Simulation summary

PbSn2Cu3 (#155) / DFT (r2SCAN) / D(E) averaged from about 0.4 eV below to about 0.4 eV above EF 0.339 states/eV per atom
Ti3TaNb2Mn3Ru3 (Cmm2) / hybrid DFT (HSE06) / D(E) averaged from about 0.4 eV below to about 0.4 eV above EF 0.199 states/eV per atom / energy of mixing ΔE_mix (reference states: TiNbMnRu and TiTaMnRu, both in space group P4mm) 0.25 meV/atom